Sr3Ga2P4 (C2/c, No. 15), mobile electrons by HSE06+SOC → absolute Seebeck coefficient S(T = 300 K) at doping level N = 1e+18 cm⁻³ -464 μV/K, absolute Seebeck coefficient S(T = 300 K) at doping level N = 1e+19 cm⁻³ -273 μV/K, absolute Seebeck coefficient S(T = 300 K) at doping level N = 1e+20 cm⁻³ -136 μV/K, absolute Seebeck coefficient S(T = 300 K) at doping level N = 1e+21 cm⁻³ -75 μV/K
La3WO6(BO3) (P63) by DFT-r2SCAN → one-dimensional rms displacement of La atoms at 298 K 0.077 angstrom, one-dimensional rms displacement of W atoms at 298 K 0.066 angstrom, one-dimensional rms displacement of B atoms at 298 K 0.081 angstrom, one-dimensional rms displacement of O atoms at 298 K 0.103 angstrom